First-principles data

A Sb atom (in C4H11N2Sb; bonded to 2 N, and to O of the surface) of the adsorbed product of the step O-Sb(NMe2)2* + H → O-Sb(NMe2)(NMeCH2)* + H2 (earlier: Sb(NMe2)3 binds at O-H and loses NMe2 as HNMe2) on α-cristobalite SiO2(101) with 4.9 single silanols per nm² (coverage 0.61 per nm²) was studied in r2SCAN ΔSCF on r2SCAN+rVV10 geometries (remark: not checked against measurements; the product may have lower forms), where its initial-state part of the Sb 3d5/2 shift (relative to Sb bonded to 3 N in gaseous Sb(NMe2)3) equals 1.57 eV.